Simulation summary

| compound | system | method | remark | result |
|---|---|---|---|---|
| (101)-oriented alpha-cristobalite SiO2 with 4.9 Q3 Si-OH surface sites per nm² | band of the bend of OH bonded to Si (mixed with the motion of the slab's own bonds; one mode per cell) at the reacting site before the step O-HfCl3* + H → O-HfCl2* + HCl (earlier: HfCl4 binds at O-H and loses Cl as HCl), in-plane cell area of 1.6 nm² | r²SCAN+rVV10 | such values missed their lab check in r2SCAN+rVV10; less sure, as it couples to atoms that were held | band position (harmonic approximation) 859 cm^-1 |
| adsorbate-free β-Si3N4(0001) surface | band of the C-H stretch of CH3 bonded to Si (the higher in wavenumber of 2 such; one mode per cell) at the reacting site after the step SiMe3(NMe2) → SiMe3* + NMe2*, in-plane cell area of 1.5 nm² | r²SCAN+rVV10 | such values missed their lab check in r2SCAN+rVV10; the product may have lower forms | band position (harmonic approximation) 3121 cm^-1; anharmonic frequency (Morse estimate) 2994 cm^-1; harmonic wavenumber with deuterium substituted for hydrogen 2296 cm^-1 |
| bare Ru(0001) | gain peak (mostly the C-H stretch of CH bonded to two C and Ru) in the infrared difference spectrum (after less before, reacting groups only, field normal to the surface, 20 cm-1 line width) of the step Cu(acac)2 → Cu(acac)* + acac*, 1.0 nm² cell | r²SCAN+rVV10 | such values missed their lab check in r2SCAN+rVV10; the product may have lower forms | band position (harmonic approximation) 3150 cm^-1 |
| ferroelectric orthorhombic hafnia | pair made of a C atom occupying an O lattice site and a Ti atom occupying a Hf lattice site, charge +2, at a 3-fold site of O, C1 symmetry, local vibrational mode: the only one | PBEsol at r²SCAN's lattice | its lab check passed, but had no case like this | harmonic wavenumber ν̃ 953 cm^-1 |
| bare amorphous InGaZnO4 | band of the antisymmetric deformation of CH3 bonded to Al (4 modes per cell) at the reacting site before the step AlMe2* → AlMe* + Me* (earlier: AlMe3 monomer dissociates at its bond to Me), 1.2 nm² cell | DFT-PBEsol | such values missed their lab check in r2SCAN+rVV10; one small patch, and a learned potential made the glass | harmonic vibrational frequency (intensity-weighted average) 1373 cm^-1 |
| otherwise H-covered Si(110) | band of the bend of SiH bonded to three Si (4 modes per cell) at the reacting site after the step PH3(g) → PH2* + H* (at two bonded surface atoms (bare Ge and bare Ge)), 1.3 nm² cell | r²SCAN+rVV10 | the product may have lower forms | harmonic vibrational frequency (intensity-weighted average) 633 cm^-1; harmonic wavenumber with deuterium substituted for hydrogen 472 cm^-1 |
| 4H-silicon carbide | pair made of antisite C on the Si sublattice and antisite C on the Si sublattice, 4H polytype, charge +1, C1 symmetry, local vibrational mode: the 3rd highest of 5, mostly of atoms other than the defect's C and C, in a phonon gap | RPBE at r²SCAN's lattice | its lab check passed, but had no case like this | harmonic wavenumber ν̃ 709 cm^-1 |
| Ge(100)-(2×1), with one H on each dimer atom | gain peak (mostly the symmetric C-H stretch of CH3 bonded to N; the higher in wavenumber of 2 such) in the infrared difference spectrum (after less before, reacting groups only, field normal to the surface, 20 cm-1 line width) of the step Ge-H* + Hf(NMe2)4 → Ge-Hf(NMe2)3* + HNMe2, 1.3 nm² cell | r²SCAN+rVV10 | the product may have lower forms | band position (harmonic approximation) 2948 cm^-1 |